DFT results

## HfPt3La2Ge4 in P-4m2
r²SCAN+SOC results
enthalpy of formation: -1.0 eV atom⁻¹

## ordered In0.6Al0.4P0.6Sb0.4 in Cm
HSE06 results
enthalpy of formation: -0.3 eV atom⁻¹

## Zn4Cu5Ag in P4/mmm
r²SCAN+rVV10 results
enthalpy of formation: -0.1 eV atom⁻¹

## Mo2MgCaO8 in P422
HSE06 results
enthalpy of formation: -2.4 eV atom⁻¹

## Y4GeBiTe2 in P2/m
BEEF-vdW results
enthalpy of formation: -1.1 eV atom⁻¹

## NiAsS in Pca21
MACE-MPA-0 (machine-learned potential) results
enthalpy of formation: -0.3 eV atom⁻¹

## SnAg3Ba in I4mm
r2SCAN results
enthalpy of formation: -0.3 eV atom⁻¹

## W3S4TeSe in Imm2
PET-OMat-S (machine-learned potential) results
remark: doubtful: it includes the strain energy of another functional's geometry
enthalpy of formation: -0.6 eV atom⁻¹